| formula | symmetry | method | remark | magnetic moment [μB/atom] |
|---|---|---|---|---|
| CaPt(CN)2 | Imma | DFT-PBE | - | 0.00 |
| Mn2O3(OH) | Cc | r2SCAN+U | - | 1.00 |
| orthorhombic Ba₂Sb | Pnma | r2SCAN+rVV10 | - | 0.33 |
| monoclinic TaRuAg₂O₆ | P2₁/c | DFT-r2SCAN | - | 0.00 |
| Ba3CeTe7 | Imm2 | r2SCAN+rVV10 | - | 0.00 |
| LiMg5Sn3 | Imm2 | DFT-PBE | - | 0.00 |
| HfTi2Al | Cmcm | DFT-r2SCAN | - | 0.00 |
| monoclinic PdLaGe | C2/m | DFT-r2SCAN | - | 0.00 |
| RbLiY2Te4 | R-3m | DFT-r2SCAN | - | 0.00 |
| Na3RuO3 | Cmcm | DFT-r2SCAN | - | 0.00 |
| hexagonal Pt₂PrB | P6₂22 | DFT-PBE | 4f moments left out | 0.00 |
| hexagonal CrV₂B₂P₂ | P6₃/mmc | DFT-r2SCAN | - | 0.00 |